Calculated properties

At the optB88-vdW//rev-vdW-DF2 level, an adlayer of EtCp on Rh(100) (1.16 nm² cell) (remark: not checked against measurements) shows a mean formation energy per adsorbate (0.9 per nm², against CH4(g) and H2(g)) of 4.24 eV, a mean formation energy per adsorbate (1.7 per nm², against CH4(g) and H2(g)) of 4.27 eV, a mean formation energy per adsorbate (2.6 per nm², against CH4(g) and H2(g)) of 4.48 eV and a mean formation energy per adsorbate (3.4 per nm², against CH4(g) and H2(g)) of 4.87 eV.